[r2SCAN] Ca4HoO(BO3)3 (space group Cm, no. 8) (remark: signs depend on the cell's orientation): electrons' part of the Pockels coefficient (r62) = -0.76 pm/V, electrons' part of the Pockels coefficient (r33) = 0.28 pm/V, electrons' part of the Pockels coefficient (r21) = -0.77 pm/V, electrons' part of the Pockels coefficient (r42) = -0.49 pm/V, electrons' part of the Pockels coefficient (r31) = 0.39 pm/V, electrons' part of the Pockels coefficient (r11) = 0.28 pm/V
[r2SCAN] Zr3O3N2 (space group Cmc21, no. 36) (remark: signs depend on the cell's orientation): electrons' part of the Pockels coefficient (r13) = 0.97 pm/V, electrons' part of the Pockels coefficient (r51) = 0.91 pm/V, electrons' part of the Pockels coefficient (r33) = -0.77 pm/V, electrons' part of the Pockels coefficient (r42) = -0.20 pm/V, electrons' part of the Pockels coefficient (r23) = -0.19 pm/V
[r2SCAN and r2SCAN+rVV10] BaLa2Ge2S8 (space group Cc) (remark: signs depend on the cell's orientation): electrons' part of the Pockels coefficient (r11) = 1.16 pm/V, electrons' part of the Pockels coefficient (r31) = 0.06 pm/V, electrons' part of the Pockels coefficient (r13) = -0.31 pm/V, electrons' part of the Pockels coefficient (r33) = -0.21 pm/V, electrons' part of the Pockels coefficient (r21) = 0.35 pm/V, electrons' part of the Pockels coefficient (r62) = 0.36 pm/V
[r2SCAN and r2SCAN+rVV10] Ag3NbTe2S2 (space group Cmm2, no. 35) (remark: signs depend on the cell's orientation): electrons' part of the Pockels coefficient (r51) = -1.64 pm/V, electrons' part of the Pockels coefficient (r33) = 1.77 pm/V, electrons' part of the Pockels coefficient (r13) = -1.44 pm/V, electrons' part of the Pockels coefficient (r42) = 0.03 pm/V, electrons' part of the Pockels coefficient (r23) = 0.03 pm/V
[r2SCAN and r2SCAN+rVV10] SnS (space group Cmc21, no. 36) (remark: signs depend on the cell's orientation): electrons' part of the Pockels coefficient (r33) = -2.29 pm/V, electrons' part of the Pockels coefficient (r13) = -2.16 pm/V, electrons' part of the Pockels coefficient (r51) = -1.97 pm/V, electrons' part of the Pockels coefficient (r23) = 1.85 pm/V, electrons' part of the Pockels coefficient (r42) = 1.69 pm/V
[r2SCAN] Na4Al3Si3O12I (space group P-43n) (remark: signs depend on the cell's orientation): electrons' part of the Pockels coefficient (r41) = -0.28 pm/V
[r2SCAN and r2SCAN+rVV10] SeS2 (space group C2, no. 5) (remark: signs depend on the cell's orientation): electrons' part of the Pockels coefficient (r63) = -2.47 pm/V, electrons' part of the Pockels coefficient (r43) = -1.43 pm/V, electrons' part of the Pockels coefficient (r52) = -1.65 pm/V, electrons' part of the Pockels coefficient (r12) = -1.11 pm/V, electrons' part of the Pockels coefficient (r41) = -1.31 pm/V, electrons' part of the Pockels coefficient (r32) = -1.23 pm/V
[r2SCAN] BaSiB2Se6 (space group P1, no. 1) (remark: signs depend on the cell's orientation): electrons' part of the Pockels coefficient (r22) = 2.92 pm/V, electrons' part of the Pockels coefficient (r11) = 1.88 pm/V, electrons' part of the Pockels coefficient (r33) = 1.05 pm/V, electrons' part of the Pockels coefficient (r13) = 0.88 pm/V, electrons' part of the Pockels coefficient (r53) = -1.60 pm/V, electrons' part of the Pockels coefficient (r31) = -1.52 pm/V